compound, symmetry, method, result
Fe2NiPt3, P4/mmm, r2SCAN+SOC, magnetocrystalline anisotropy energy per unit volume 4.80 MJ/m³; anisotropy energy E_ani 0.82 meV per magnetic atom; μ₀H_a 9.9 T; κ (magnetic hardness) 2.02; theoretical limit of the magnetic energy product (BH)_max 293 kJ/m³; magnetic polarization J (spin only) 1.21 T
In8PdSr2, #123, DFT-r2SCAN, average Bader charge of Sr 1.24 e; average Bader charge of Pd -0.89 e; average Bader charge of In -0.20 e